crystal; symmetry; system; functional; remark; result
Mg4Pt2Ag; R-3m, No. 166; neutral silver self-interstitial (Ag(i)), 28 atoms per supercell; r2SCAN+SOC; -; average DOS within approximately ±0.4 eV of the Fermi level 0.322 states/eV per atom
La6P5S; C2/m, No. 12; (010)-oriented surface, 18.9 Å thick layer; r²SCAN; -; "average nearest-neighbor distance 2.941 angstrom; film thickness measured between the outermost atomic centers 16.91 angstrom; minimum atomic pair distance r_min 2.848 angstrom"
Pt3AuZn2; P4/mmm, No. 123; (110)-oriented surface, 10.1 Å thick layer; r2SCAN+SOC; doubtful; average DOS within approximately ±0.2 eV of the Fermi level 0.322 states/eV per atom
IrCo2; P-3m1, No. 164; nickel at the cobalt position (Ni(Co)) (site 4 of 4), 12.5% Ni substitution; GGA-PBEsol; not the ground state; "average DOS within approximately ±0.4 eV of the Fermi level 1.143 states/eV per atom; DOS spin polarization near E_F -19.88 %; net μ_spin per cell 12.82 μB; maximum local spin moment 1.754 μB"
Cu7In6; R-3m; (10-11) surface, 8.9 Å film; AM05; doubtful: it includes the strain energy of another functional's geometry; surface energy γ 0.96 J/m²
Ta4GaSe4S4; F-43m, No. 216; -; PET-MAD-S 1.6 (machine-learned potential); -; "isotropic shear modulus μ (Hill approximation) 24.86 GPa; VRH-averaged elastic modulus E 66.34 GPa; c11 93.14 GPa; c12 53.58 GPa; c44 28.96 GPa; maximum zone-centre vibrational frequency of the computational cell 366.2 1/cm"
CuSn2; -; (001) film, roughly 12 angstroms thick; GGA-PBEsol; -; computed electronic band gap 0.00 eV
Ca3Cu4Ga4; I-42m; -; r²SCAN; -; average DOS within approximately ±0.4 eV of the Fermi level 0.437 states/eV per atom
Zr4ZnInC2; P-6m2; (11-20) surface, 5.0 Å film; r2SCAN+D3(BJ); -; computed electronic band gap 0.00 eV
Zn4HfSnO8; P2/m; neutral H interstitial, 28-atom cell; r2SCAN+rVV10; -; "computed largest E_g near the Fermi energy 2.398 eV; computed E_gap (HOMO-LUMO) 0.000 eV"
Cs2BeO2; C2/m, No. 12; (010)-oriented surface, 8.8 Å thick layer; HSEsol; -; computed electronic band gap 2.89 eV
BiGaO3; Pnma, No. 62; (001)-oriented surface, 10.8 Å thick layer; SCAN+rVV10; doubtful: the cells may differ in a second way, such as a distortion that only some of them made, so their differences needn't come from the stated change; computed electronic band gap 2.83 eV
strontium lanthanum gallate (SrLaGaO4); I4mm, No. 107; (100)-oriented surface, 9.6 Å thick layer; GGA-PBEsol; -; electron affinity (EA) 1.84 eV
Mn2VSi; F-43m, No. 216; -; GGA-PBEsol; doubtful; "average DOS within approximately ±0.4 eV of the Fermi level 1.346 states/eV per atom; DOS spin polarization near E_F 30.17 %; maximum local spin moment 1.619 μB; mixing enthalpy with respect to Fm-3m Mn3Si and Fm-3m V3Si 87.74 meV per atom"
Co5CuAl6; Cmmm, No. 65; neutral vacant cobalt site (Va(Co)) (site 2 of 3), 36 atoms per supercell; GGA-PBEsol; -; "average DOS within approximately ±0.4 eV of the Fermi level 0.526 states/eV per atom; net μ_spin per cell 0.000 μB; maximum local spin moment 0.000 μB; DOS spin polarization near E_F 2.70 %"
Sc4ZrCu; P4/mmm, No. 123; neutral copper self-interstitial (Cu(i)), 24 atoms per supercell; r2SCAN+rVV10; -; average DOS within approximately ±0.4 eV of the Fermi level 1.133 states/eV per atom
ordered Cs0.5Rb0.5MgBi; P4mm, No. 99; neutral vacant bismuth site (Va(Bi)) (site 1 of 2), 24 atoms per supercell; PBEsol+D3(BJ); -; computed E_gap (HOMO-LUMO) 0.000 eV
cubic Laves phase TiCr2; -; antimony at the chromium position (Sb(Cr)), 1 out of 16; GGA-PBEsol; -; substitution energy 0.26 eV
double perovskite Ba2YSbO6; Fm-3m, No. 225; lanthanum at the yttrium position (La(Y)), 1 out of 4; HSE; -; "unit-cell parameter a 8.475 angstrom; average distance from the dopant site to its 6 nearest neighbors 2.297 angstrom; relative variation of the volume per atom 2.211 %"
Zr3Ta4C7; C2/m, No. 12; hafnium at the zirconium position (Hf(Zr)) (site 1 of 2), 1 out of 9; r2SCAN+SOC; doubtful: it includes the strain energy of another functional's geometry; substitution energy -0.11 eV
Ca2Au2Zn; P4/mbm, No. 127; -; r²SCAN; -; V/N 23.3 Å³/atom
CuMn2Sn2; P2/c, No. 13; antimony at the tin position (Sb(Sn)) (6-fold site), 1 out of 12; r²SCAN; -; substitution energy -0.12 eV
ordered CsCaP0.5As0.5; P4mm, No. 99; -; HSE; -; "computed largest E_g near the Fermi energy 2.319 eV; computed E_gap (HOMO-LUMO) 2.319 eV"
YAgSn; P6_3mc, No. 186; (10-10)-oriented surface, 12.1 Å thick layer; WC; -; average DOS within approximately ±0.2 eV of the Fermi level 0.473 states/eV per atom
Ba5SrSO5; Cm, No. 8; -; HSE; -; electron effective mass m* 0.59 m_e
LaRhIn; P-62m, No. 189; (10-10)-oriented surface, 6.5 Å thick layer; MS0; -; average DOS within approximately ±0.2 eV of the Fermi level 0.621 states/eV per atom
Pt7Ge; Fm-3m, No. 225; neutral vacant platinum site (Va(Pt)) (next to 2 Ge and 10 Pt), 32-site supercell, μ_Ge at the Ge-rich limit; MS1; doubtful: it includes the strain energy of another functional's geometry; formation enthalpy 0.58 eV
ScBi3Se6; P2_1/m, No. 11; (010)-oriented surface, 6.0 Å thick layer; GGA-PBEsol; -; E_vac − E_VBM 5.10 eV
TiRuRhZn; P4mm; (110) surface, 4.3 Å film; PET-MAD-S 1.6 (machine-learned potential); -; surface energy γ 2.14 J/m²
SnF3; Fm-3m, No. 225; (001)-oriented surface, 13.0 Å thick layer; HSE; -; "average nearest-neighbor distance 2.007 angstrom; film thickness measured between the outermost atomic centers 12.30 angstrom; minimum atomic pair distance r_min 1.897 angstrom"
BaTeI; Immm, No. 71; (010)-oriented surface, 16.2 Å thick layer; HSE; -; surface energy γ 0.10 J/m²
FePd5Au2; I4/mmm, No. 139; chromium at the iron position (Cr(Fe)), 1 out of 4; r²SCAN; doubtful; net μ_spin per cell 0.175 μB